C18H8N4Te2 (C2/m); r2SCAN+D3(BJ); shortest N–neighbor distance in the first coordination shell: 1.303 angstrom; distance from nitrogen to the furthest atom in its first coordination sphere: 1.364 angstrom
monoclinic C$_{31}$H$_{19}$N$_3$ (Cc); rVV10; shortest N–neighbor distance in the first coordination shell: 1.165 angstrom; distance from nitrogen to the furthest atom in its first coordination sphere: 1.418 angstrom